First-principles data

chalcopyrite AgAlSe2 [I-42d] by MACE-MPA-0 (machine-learned potential) → elastic stiffness coefficient c44 19.34 GPa, ν_VRH 0.360, aggregate compressional wave velocity VP 3.864 km/s, transverse acoustic velocity vT in polycrystalline form 1.805 km/s, ΘD (elastic) 205.9 K
CrMn₅ [Cmmm] by SevenNet-0 (machine-learned potential) → lowest optical phonon frequency at Γ (imaginary shown as negative) 37.11 cm⁻¹
Ag₇Pb₃ [C2/m], pressurized to 5 GPa by GGA-PBEsol → near-Fermi-level density of states (DOS, window half-width ≈ 0.2 eV) 0.296 states/eV per atom
BaIn₂O₄ [P2₁/m], +0.8% isotropic strain within the (100) plane by GGA-PBEsol → direction-averaged hole mass mh (harmonic mean) 1.694 m_0, strain energy 1.004 meV per atom, direction-averaged in-plane stress σip (positive for tension) 1.504 GPa
Sc2HfPd [P4/mmm] by r²SCAN → cell volume per atom 20.5 Å³ per atom
Mo2SSeTe2 [P3m1] by r2SCAN+rVV10 → cell volume per atom 22.3 Å³ per atom
ordered Ga₀.₅Al₀.₅As [Pmc2₁] by HSE12s → cell volume per atom 22.7 Å³ per atom
C₆H₂₂F₄N₂Sn [P-1] by PBEsol+D3(BJ) → electron band mass 0.83 m_0
C6H6IP [P21/m], -1.6% uniaxial strain along [010] by r2SCAN+D3(BJ) → cell volume per atom 13.2 Å³ per atom
ordered Sn₀.₃₇₅Ge₀.₆₂₅ [R3m] by r²SCAN → cell volume per atom 27.4 Å³ per atom
Ti4Pd3Pt [Fmm2] by MACE-MPA-0 (machine-learned potential) → cell volume per atom 15.6 Å³ per atom
rock-salt InP [Fm-3m], at 1 GPa by r²SCAN → elastic stiffness coefficient c44 34.16 GPa, ν_VRH 0.294, aggregate compressional wave velocity VP 4.982 km/s, transverse acoustic velocity vT in polycrystalline form 2.691 km/s, ΘD (elastic) 326.7 K; vs measured: InP (F-43m) at ambient pressure: Poisson's ratio 0.36; InP (cubic, F-43m) at ambient pressure: Debye temperature 420 K (300 K); InP (zincblende, F-43m) at ambient pressure: longitudinal speed of sound 5.13 km/s (300 K), transverse speed of sound 3.103 km/s (300 K, one of two shear modes)